Formula  Symmetry  System  Theory  Remark  Result
AlN  -  Hf-for-Al substitution neighboring an Al vacancy, charge 0, spin 1, about Cs symmetry, nucleus: N with 2 Al at 1.81 Å and 1 Hf at 1.95 Å, 3.31 Å from the atom with the most spin  PBEsol on HSE06 geometries  -  isotropic hyperfine parameter A_iso of ¹⁴N 2.28 MHz; dipolar hyperfine coupling T of ¹⁴N (A∥ = A_iso + 2T) 1.77 MHz; ¹⁴N nuclear quadrupole coupling constant -1.39 MHz; net spin within the atom's Voronoi cell 0.084 electrons
aqueous reaction of water with the SiGe model cluster GeH2(SiH3)-SiH3 that breaks the Ge–Si bond  -  with 1 more explicit water, in pure H2O, direct path bypassing any adduct  LC-ωPBE-D3(BJ)/SMD//B3LYP-D4  this method missed its lab check; the change with temperature is unreliable; ωB97M-V's barriers for Ge and SiGe are far above those from measured etch rates  log10(k_Eyring/s⁻¹) per bond at 80 °C in pure water -21.1; log10(k_Eyring/s⁻¹) per bond at 160 °C in pure water -15.9
pristine Cu(111) after an uptake of 9.1 Cl atoms nm⁻²  -  recoil ejection of CuCl from the surface, whole-group outward normal kick of CuCl (shared ligands counted), surface bonds 9 Cu-Cu + 2 Cu-Cl + 2 Cl-Cu, Cu depth 1.60 Å below the highest atom, 0.66 nm² cell at 0 K  PBEsol on r²SCAN geometries  the same calculation in r2SCAN missed its lab check on differences between elements' cohesive energies  ΔE for removal of neutral CuCl to infinity (all atoms frozen) 4.54 eV
wurtzite GaN  P63mc  Li on Ga's site next to Zn on Ga's site, net spin 2 μB at charge -1 and 1 μB at charge -2  HSE  the pair isn't bound at some charges  ε(-2/-1) − Ev 1.03 eV; Ec − ε(-2/-1) 2.19 eV
SiO2 on 4H-SiC(0001) and (000-1)  -  C atom (bonded to 3 Si at 1.77 to 1.78 Å; 2.1 Å from the defect's centre; 5.9 Å into the 4H-SiC from the interface at the C face (000-1) of 4H-SiC) at a Si vacancy (charge -3; spin moment 1 μB; 3.8 Å into the 4H-SiC from the interface at the C face (000-1) of 4H-SiC) in a stack  HSE06 ΔSCF  atoms' shifts narrowly missed their lab check; one small model of the interface; the mean of any spin-split line  EB(C 1s) − ⟨EB⟩(C 1s inside defect-free 4H-SiC) -3.13 eV
Ru  P63/mmc, hexagonal  H_i-N_i defect pair, 96-site supercell, H–N distance 2.75 Å, 2 shared host neighbors, H coordinated by 6 Ru and N by 6 Ru  RPBE on rescaled r²SCAN geometries  not checked against measurements  binding energy of the complex (positive if association is favoured) -0.078 eV
amorphous InGaZnO_x (In/Ga/Zn molar ratio 3/2/1)  -  O atom (bonded to 2 In, 1 Ga and 1 Zn at 1.89 to 2.21 Å), quenched, defect-free, sample ID 7  HSE06 on r²SCAN geometries  such values missed their lab check; a learned potential made the glass  C_Q (e²qQ/h) of ¹⁷O -1.99 MHz
4-atom Zn cluster on single-layer hexagonal BN  -  lowest-energy geometry found, no chemical reaction with the support  r²SCAN+rVV10  this method missed its lab check  average adatom–adatom binding energy per atom of the cluster, isolated-adatom reference (positive = attractive) 0.32 eV; E_(N−1) + E1 − EN (adsorbed clusters and isolated adatom) 0.77 eV; formation energy per atom relative to the bulk metal 1.22 eV; average energy per atom needed to remove all atoms of the cluster from the surface to vacuum as free atoms 0.47 eV; fragmentation energy into adsorbed clusters of 2 and 2 atoms 1.10 eV
RhH(PF3)4* → Rh(PF3)4* + H* on Rh(111) precovered with 7.6 H/nm²  -  simulation cell of 1.57 nm² in the surface plane  rev-vdW-DF2  this method missed its lab check on clean surfaces' barriers  activation energy from the adsorbed reactant 0.15 eV; ETS − E(gas-phase reactant) -1.34 eV
fivefold site on the (01-12) surface of GaF3  -  reaction Ga* + F* + Hdmae(g) → Ga(dmae)* + HF(g) (dmae = 2-dimethylaminoethoxide) at a top Ga atom (originally bonded to 5 F), lateral cell area of 2.01 nm²  ωB97M-V//r²SCAN+rVV10  not checked against measurements  energy of reaction for ligand uptake -1.58 eV
P-4m2 phase of Si3Ge with arsenic substituted for 0.521% of its silicon atoms (1.9×10²⁰ dopants per cm³)  -  ordered (non-random) alloy, ordered array of neutral dopants, site adjacent to 2 Si and 2 Ge atoms, undoped-host r2SCAN cell, site point group C2v, SOC off  LAK on r²SCAN geometries  not checked against measurements; another form is close in energy, and other methods may prefer it  EF relative to the CB edge (undoped host, rigid bands, equal number of added electrons) 0.202 eV; g(EF) of the undoped host in the rigid-band model at equal electron concentration 2.4e+21 per eV per cm³
hydroxylated wurtzite ZnO(0001), with 5.6 bridging OH per nm²  -  ordered monolayer of the aminosilane C22H49NSi (O-H* + R-SiMe2(NMe2) → O-SiMe2R* + HNMe2, R = octadecyl), 2.77 molecules/nm², 1 per cell  rev-vdW-DF2  the polar slab has an unscreened field  number of gauche defects in the tails 0 per cell; mean number of surface anchoring bonds 1 per molecule; d(Si_mol–O_surf) 1.65 Å